Na2CuBi (Cmcm) / r2SCAN+D4 / E_f: -0.23 eV atom⁻¹
In2AlGaTe4 (Cm) / PET-MAD-S 1.6 (machine-learned potential) / E_f: -0.41 eV atom⁻¹
NbMoSiGe (Pmm2) / r2SCAN meta-GGA / E_f: -0.20 eV atom⁻¹
CaTl2Br4 (C2/m) / DFT-LDA (remark: doubtful: it includes the strain energy of another functional's geometry) / E_f: -1.55 eV atom⁻¹
Pt2MgGa (P4/mmm) / PET-OMat-S (machine-learned potential) / E_f: -0.72 eV atom⁻¹
Mg2SiGeO6 (C2/m) / MS0 / E_f: -2.45 eV atom⁻¹
Fr2RhF5 (P4/mmm) / r2SCAN+D3(BJ) / E_f: -2.45 eV atom⁻¹
Ba4Te3S (Pm-3m) / r2SCAN meta-GGA / E_f: -2.14 eV atom⁻¹
Sn2GeSi (I212121) / DFT (PBEsol) / E_f: 0.08 eV atom⁻¹
Pd3In2Ge (P6/mmm) / DFT (PBEsol) / E_f: -0.35 eV atom⁻¹
Sr6SnS8 (Fm-3m) / r2SCAN meta-GGA / E_f: -2.08 eV atom⁻¹
CaB2SnO6 (R-3c) / r2SCAN+rVV10 / E_f: -2.67 eV atom⁻¹